At the HSE06 hybrid DFT level, a normal Ge–Ge bond close to the interface between a nitrided GeO2 film and a (001)-oriented Ge substrate (0.1 Å into the amorphous GeO2 from interface 2, at a site bonded to 3 Ge + 1 O) (remark: one site in one model; one charge is only metastable; this method missed its lab check) shows a (0/-2) charge transition level above the Ge VBM of 1.26 eV, a separation of the Ge conduction-band bottom from the 0/-2 charge-state transition level, E_CBM − ε of -0.59 eV, an E(0/-2) − EV, with EV of amorphous GeO2 of 4.61 eV and an E_CBM(a-GeO2) − ε(0/-2) of 0.58 eV.